DFT results

We ran r²SCAN on Cu2 Li1 Mn6 Te9 in P3m1, no. 156 (remark: the magnetic order is undecided) and found that its maximum atomic magnetic moment μ_max is 4.38 μB, its volume magnetization μ0M is 0.24 T, its absolute DOS spin polarization at EF is 40 % and its magnetic energy difference ΔE = E_other − EFM (lowest-energy other order) is -6 meV per magnetic atom. We ran r²SCAN on La1 Sr1 Tl1 Zn1 in P4/nmm, no. 129 (remark: the magnetic order is undecided) and found that its maximum atomic magnetic moment μ_max is 0.10 μB, its volume magnetization μ0M is 0.02 T and its absolute DOS spin polarization at EF is 4 %. We ran r²SCAN on Fe2 O4 Sr1 in Pca2₁, no. 29 and found that its maximum atomic magnetic moment μ_max is 3.50 μB, its volume magnetization μ0M is 0.00 T and its magnetic energy difference ΔE = E_other − EFM (lowest-energy other order) is -435 meV per magnetic atom. When KBa3Hf2Nb2O12 in R-3m is calculated with r2SCAN+rVV10 (remark: the magnetic order is undecided), the maximum atomic magnetic moment μ_max is 0.22 μB, the volume magnetization μ0M is 0.00 T, the absolute DOS spin polarization at EF is 0.00 % and the magnetic energy difference ΔE = E_other − EFM (lowest-energy other order) is -4 meV per magnetic atom. We ran r²SCAN on Li2 Ni2 O6 Ti1 Zn1 in C2/m, no. 12 and found that its maximum atomic magnetic moment μ_max is 1.62 μB, its volume magnetization μ0M is 0.00 T and its magnetic energy difference ΔE = E_other − EFM (lowest-energy other order) is -7 meV per magnetic atom. When Fe1 Nb1 O4 in Pbcn, no. 60 is calculated with r2SCAN+U, the maximum atomic magnetic moment μ_max is 3.96 μB, the volume magnetization μ0M is 0.00 T and the magnetic energy difference ΔE = E_other − EFM (lowest-energy other order) is -84.7 meV per magnetic atom. When Cu3 Po4 Ta1 in P3m1, no. 156 is calculated with r²SCAN (remark: the magnetic order is undecided), the maximum atomic magnetic moment μ_max is 0.29 μB, the volume magnetization μ0M is 0.02 T, the absolute DOS spin polarization at EF is 18 % and the magnetic energy difference ΔE = E_other − EFM (lowest-energy other order) is 0.0 meV per magnetic atom. When TiVO4 in Pc is calculated with r2SCAN+U, the maximum atomic magnetic moment μ_max is 0.75 μB, the volume magnetization μ0M is 0.19 T and the magnetic energy difference ΔE = E_other − EFM (lowest-energy other order) is 1 meV per magnetic atom.